r2SCAN+rVV10 with HSE06 band edges predicts that CaSe(100)/Ag$_{2}$GeS$_{3}$(110) has a valence offset (film less substrate) of -0.366 eV and a conduction offset (film less substrate) of 0.860 eV.